Calculated properties

DFT (PBE) gives NaLi2Rh3O6 (C2/m, no. 12) (remark: doubtful) a hole mass (harmonic mean over directions) of 3.437 m_e. DFT (PBEsol) predicts that PdAsBr (P2_12_12_1, no. 19) (remark: doubtful: it includes the strain energy of another functional's geometry) has a formation energy of -0.19 eV/atom. PET-MAD-S 1.6 (machine-learned potential) gives W6MoN7 (P-6m2, no. 187) a bulk modulus of 338 GPa. GFN1-xTB (tight binding) predicts that Si2SnGe (P-4m2) has a shear modulus (Hill average) of 29.39 GPa, a Young's modulus (Hill average) of 77.87 GPa, an energy of mixing from SiSn and SiGe in the F-43m structure of -130.1 meV/atom, a Poisson's ratio (Hill average) of 0.325, a longitudinal speed of sound in a polycrystal of 5.243 km/s and a transverse speed of sound in a polycrystal of 2.671 km/s. PW91 predicts that the neutral Li vacancy (site 1 of 2) in ordered LiTa0.5Nb0.5O3 (R3, no. 146) (40-atom cell) has a net spin moment of the cell of 0.998 μB and a largest spin moment on one atom of 0.087 μB. DFT (PBE) predicts that Pb2TiSnO6 (Amm2, no. 38) has an electron effective mass of 0.44 m_e. r2SCAN+D3(BJ) predicts that Rb2SeBr3Cl3 (R-3m, no. 166) (remark: doubtful) has a hole mass (harmonic mean over directions) of 1.421 m_e. PET-OMat-S (machine-learned potential) gives a (001)-oriented surface of InSb (Pa-3, no. 205) (7.9 Å film) a surface energy of 0.25 J/m2. HSE06 hybrid DFT gives YLuSi2O7 (C2, no. 5) a calculated band gap of 6.47 eV. DFT (PBE) predicts that Ru4Co2CuNiAl4 (C2/m, no. 12) has a mean distance from Cu to its 8 nearest neighbours of 2.535 Å and a mean distance from Ni to its 8 nearest neighbours of 2.531 Å. DFT (PBE) predicts that the neutral Ga vacancy (next to 1 Ga and 3 P) in ordered GaP0.75As0.25 (R-3m, no. 166) (32-atom cell) has a mean outward shift of the defect site's first shell of neighbours of 0.069 Å and a largest shift of a host atom of 0.614 Å. DFT (PBEsol) gives the (100) surface of MnP-type NiSi (Pnma) (7.7 Å film) a mean distance to the nearest neighbour of 2.263 Å, a distance between the film's outermost nuclei of 6.683 Å and a shortest distance between two atoms of 2.230 Å.